## hydroxylated monoclinic HfO2(-111) slab carrying 2.3 terminal OH groups, 2.3 bridging OH groups and 2.3 H2O molecules per square nanometer of surface, Ta atom (in C8H24N4Ta; bonded to 4 N, and to 2 O of the surface) of the adsorbed product of the step O-H* + Ta(NMe2)5 → O-Ta(NMe2)4* + HNMe2, adsorption density 0.76 nm⁻²
HSE06 ΔSCF on r²SCAN+rVV10 geometries results
remark: not checked against measurements; the product may have lower forms; less sure for a transition metal in a compound
core-level shift ΔE_B of Ta 4f7/2 referenced to Ta bonded to 5 N in isolated PDMAT molecules: 0.90 eV

## OH-terminated amorphous Ta2O5 (4.7 OH nm⁻²), Ta atom (in C6H18N3Ta; bonded to 3 N, and to 2 O of the surface) of the adsorbed product of the step O-H* + O-Ta(NMe2)4* → (O)2Ta(NMe2)3* + HNMe2 (earlier: Ta(NMe2)5 binds at O-H and loses NMe2 as HNMe2), adsorption density 0.79 nm⁻²
HSE06 ΔSCF on r²SCAN+rVV10 geometries results
remark: its lab check passed, but had no case like this; one small patch, and a learned potential made the glass; the surface is metastable, as it has a lower form; the product may have lower forms; less sure for a transition metal in a compound
Ta 4f7/2 BE shift from the substrate signal: -0.90 eV